| Crystal | Space group | Case | Theory | Remark | Surface energy per unit area [J/m2] |
|---|---|---|---|---|---|
| aluminium nitride(110) | Fm-3m, No. 225 | 5.7 Å film | PBE+D3(BJ) | doubtful: it includes the strain energy of another functional's geometry | 3.66 |